Simulation summary

When rhombohedral TiTaO$_{2}$ (space group R$\bar{3}$m) (gap: HSE06) is calculated with r2SCAN, with independent particles, the film thickness required to reach an optical density of 3 at 193 nm is 67 nm, the Re(ñ) of the film at 193 nm is 1.73 and the imaginary refractive index k of the film at 193 nm is 1.60.